First-principles data

In the lab, unstrained NiPSe3 (C2/m) shows an optical gap of 1.2 eV. According to HSE06 hybrid DFT, NiPSe3 (space group R3) (+1.5% biaxial strain in the (0001) plane) has a calculated Eg^dir of 2.502 eV and a largest on-site spin moment of 1.460 μ_B. According to WC, Ga2Al4AsPSb4 (space group P3m1) (remark: doubtful: the gap is so narrow that the bands may be crossed or inverted) has a calculated Eg^dir of 0.045 eV.